Calculated properties

GeMn3Nb2 (P6_3/mmc) / DFT (LDA) (remark: doubtful: it includes the strain energy of another functional's geometry) / formation energy -0.29 eV/atom
Al14CaCdSr4 (I-42m) / DFT (r2SCAN) / formation energy -0.22 eV/atom
Al2Co3Nb4Ru (C2) / PET-OMat-S (machine-learned potential) / formation energy -0.24 eV/atom
PtS6Sn2 (C2/m) / MACE-MPA-0+D3(BJ) (machine-learned potential) / formation energy -0.52 eV/atom
CaAl2Si2-type As2BaMg2 / PET-OMat-S (machine-learned potential) / formation energy -0.94 eV/atom
AgGa2NaSe4 (I-4) / WC (remark: doubtful: it includes the strain energy of another functional's geometry) / formation energy -0.59 eV/atom
ordered NbAs0.375P0.625 (Pmm2) / r²SCAN+SOC (remark: doubtful: it includes the strain energy of another functional's geometry) / formation energy -0.98 eV/atom
H4I8LaSc3 (Imm2) / rVV10 / formation energy -1.31 eV/atom
Po4S5O3 (P-43m) / DFT (r2SCAN) / formation energy 0.05 eV/atom
CdPb4SSeTe3 (Cm) / DFT (r2SCAN) / formation energy -0.53 eV/atom
Mg5SSe3Te (Cm) / SCAN (remark: doubtful: it includes the strain energy of another functional's geometry) / formation energy -1.38 eV/atom
CrFe3Nb2 (R-3m) / DFT (r2SCAN) (remark: doubtful: it includes the strain energy of another functional's geometry) / formation energy 0.21 eV/atom
HfPtRuSi2 (I-4m2) / WC (remark: doubtful: it includes the strain energy of another functional's geometry) / formation energy -0.81 eV/atom
BaSrScBiO6 (R3) / DFT (LDA) (remark: doubtful: it includes the strain energy of another functional's geometry) / formation energy -2.79 eV/atom
ordered Y2Si1.5Ge1.5 (Cm) / WC (remark: doubtful: it includes the strain energy of another functional's geometry) / formation energy -0.79 eV/atom
BGa5N6 (P-62m) / vdW-DF3-opt2 / formation energy -0.29 eV/atom
Cs2PdTe2 (Immm) / DFT (LDA) (remark: doubtful: it includes the strain energy of another functional's geometry) / formation energy -0.88 eV/atom
Au8Ga2Sb (C2/m) / PET-OMAD-S (machine-learned potential) / formation energy -0.06 eV/atom
CoPd3Se6 (R-3) / PET-OMat-S (machine-learned potential) / formation energy -0.28 eV/atom
Hg4MgSSe2Te2 (Pm) / DFT-PBEsol / formation energy -0.32 eV/atom
ordered Sn0.6Si0.4 (R3m) / DFT (r2SCAN) / formation energy 0.14 eV/atom
Mn4Co3Ni (I4/mmm) / r²SCAN+rVV10 (remark: doubtful: it includes the strain energy of another functional's geometry) / formation energy -0.23 eV/atom
Co2GaHf (P6_3/mmc) / DFT (r2SCAN) / formation energy -0.27 eV/atom
AgCo4Nb (F-43m) / PET-OMat-S (machine-learned potential) / formation energy 0.02 eV/atom
AlCrSe3 (Cmc2_1) / r²SCAN+rVV10 / formation energy -0.92 eV/atom
BNbW (Cmcm) / r²SCAN+SOC / formation energy -0.55 eV/atom
F4GeMg (P1) / r²SCAN+rVV10 (remark: doubtful: it includes the strain energy of another functional's geometry) / formation energy -3.01 eV/atom
ordered MoS0.5Te1.5 (C2/m) / DFT (r2SCAN) (remark: doubtful: it includes the strain energy of another functional's geometry) / formation energy -0.45 eV/atom
Cu5Al4 (I4/mmm) / r²SCAN+rVV10 / formation energy -0.16 eV/atom
AuGaTe2 (Ibam), 2D slab, number of layers: 1 / HSE06+D3(BJ) (remark: doubtful: it includes the strain energy of another functional's geometry) / formation energy 0.01 eV/atom
As4V (C2/c) / SevenNet-0 (machine-learned potential) / formation energy -0.18 eV/atom
MgCdZn2SeS3 (Cm) / DFT-PBEsol / formation energy -0.84 eV/atom